Sr$_{2}$Ca$_{3}$P$_{4}$ (space group P2$_{1}$/c) by DFT-r2SCAN → electron effective mass 0.98 m_e
Tl$_{3}$TbY$_{2}$Te$_{6}$ (space group C2/m) by r2SCAN+rVV10 → electron effective mass 0.60 m_e
Na$_{3}$GaCr$_{2}$S$_{6}$ (space group C2/m) by DFT-r2SCAN → electron effective mass 4.10 m_e
Fr$_{4}$CdBi$_{2}$ (space group R-3m) by r2SCAN+rVV10 → electron effective mass 0.20 m_e
Na$_{4}$Y$_{3}$BiS$_{8}$ (space group R-3m) by DFT-r2SCAN → electron effective mass 0.74 m_e
Tl$_{5}$GaF$_{8}$ (space group F-43m) by DFT-r2SCAN → electron effective mass 1.70 m_e
K$_{3}$TlCo$_{2}$F$_{9}$ (space group P-3m1) by r2SCAN+U → electron effective mass 0.80 m_e
C16H17BrN2O4 (space group P-1) by r2SCAN+rVV10 → electron effective mass 11.00 m_e
C$_{14}$H$_{8}$O$_{3}$ (space group C2/c) by r2SCAN+rVV10 → electron effective mass 2.70 m_e
AuRu$_{2}$O$_{3}$F$_{6}$ (space group Cm) by DFT-r2SCAN → electron effective mass 1.20 m_e
Mg$_{2}$CdSb$_{2}$ (space group P3m1) by r2SCAN+rVV10 → electron effective mass 0.17 m_e
Ag3Cr3TiS8 (space group Cm) by DFT-r2SCAN → electron effective mass 1.50 m_e
AuGaI3Br (space group P1) by r2SCAN+rVV10 → electron effective mass 0.83 m_e
ordered Zr$_{0.5}$Ti$_{0.5}$Br$_{2}$ (space group Cm) by r2SCAN+U+rVV10 → electron effective mass 5.40 m_e
V2O3(SeO3)2 (space group P21/c) by DFT-r2SCAN → electron effective mass 8.90 m_e
Li$_{2}$Pt(OH)$_{6}$ (space group P2$_{1}$/c) by DFT-r2SCAN → electron effective mass 1.90 m_e
Pb$_{6}$SeS$_{5}$ (space group C2/m) by r2SCAN+rVV10 → electron effective mass 0.19 m_e
C$_{9}$H$_{12}$O$_{3}$ (space group P-1) by r2SCAN+rVV10 → electron effective mass 3.90 m_e
CmBO$_{3}$ (space group Pnma) by DFT-r2SCAN → electron effective mass 21.00 m_e
C$_{18}$H$_{8}$N$_{4}$O$_{2}$ (space group C2/m) by r2SCAN+rVV10 → electron effective mass 2.40 m_e
Li$_{8}$P$_{2}$Se (space group Immm) by DFT-r2SCAN → electron effective mass 0.44 m_e
ScSb$_{3}$Te$_{6}$ (space group R-3m) by r2SCAN+rVV10 → electron effective mass 0.58 m_e
Ra2ScPuO6 (space group Fm-3m) by DFT-r2SCAN → electron effective mass 22.00 m_e
AuTeCl$_{7}$ (space group P-1) by r2SCAN+rVV10 → electron effective mass 1.50 m_e
C11H12ClF3N2O2RuS (space group P-1) by r2SCAN+rVV10 → electron effective mass 12.00 m_e
TlPO$_{4}$·H$_{2}$O (space group P-1) by DFT-r2SCAN → electron effective mass 0.55 m_e
LaGaPo2 (space group R-3m) by r2SCAN+rVV10 → electron effective mass 0.50 m_e
Cs$_{5}$AuI$_{4}$ (space group I4/m) by r2SCAN+rVV10 → electron effective mass 1.20 m_e
RuTeSe (space group P213) by DFT-r2SCAN → electron effective mass 0.35 m_e
Fr3KCl4 (space group Cmmm) by r2SCAN+rVV10 → electron effective mass 0.39 m_e
BaMgS2 (space group Pmmn) by r2SCAN+rVV10 → electron effective mass 0.49 m_e
V$_{5}$O$_{12}$ (space group P2$_{1}$/c) by r2SCAN+U → electron effective mass 4.50 m_e